transition-state theory on HSE06-D3(BJ)//r2SCAN+rVV10 with a CCSD(T) cluster correction gives the etch step (*Si)SiH2Cl + HF(g) + H2O(g) → *SiH + H2O(g) + SiH2ClF(g) (HF breaking the last Si-Si back bond, with H2O as the proton's relay) on H-terminated Si(111) (one H per surface Si atom) (simulation cell of 1.15 nm²) (remark: r2SCAN+rVV10 missed its lab check on barriers) a log10 of the rate constant in s⁻¹ for reaction from the adsorbed state at 25 °C of -10.1, a log10 of the rate constant in s⁻¹ for reaction from the adsorbed state at 250 °C of -1.5 and a log10 of the rate constant in s⁻¹ for reaction from the adsorbed state at 600 °C of 3.0.
transition-state theory on rev-vdW-DF2//r2SCAN+rVV10 predicts that the reaction O-H* + O-AlEt2* → (O)2AlEt* + C2H6 (later ligand exchange; following O-H* + AlEt3 → O-AlEt2* + C2H6; the grafted Al is bonded to one O and one OH of the surface) on OH-terminated amorphous SiO₂ (4.1 OH/nm²) (A = 1.45 nm² per surface cell) (remark: r2SCAN+rVV10 missed its lab check on barriers; a higher saddle may lie on the way; one patch of a glass that a learned potential made) has a log10[k(100 °C)/s⁻¹] of 6.3, a log10[k(200 °C)/s⁻¹] of 7.5, a log10[k(300 °C)/s⁻¹] of 8.3 and a log10[k(400 °C)/s⁻¹] of 8.9.
transition-state theory on RPBE//r2SCAN+rVV10 gives the etch step (*Si)GeF3 + HF(g) + H2O(g) → *SiH + GeF4(g) + H2O(g) (HF breaking the last Ge-Si back bond, with H2O as the proton's relay; once the site has reacted with 2 HF) on Si₀.₅Ge₀.₅(100)-(2×1), with one H on each dimer atom (Ge site, starting bonds (Å): F 1.72, F 1.74, F 1.74, Si 2.39, cell 1.22 nm²) (remark: r2SCAN+rVV10 missed its lab check on barriers; one random arrangement of the alloy) a log10 of the rate constant (s⁻¹) from the adsorbed state at 25 °C of -27.7.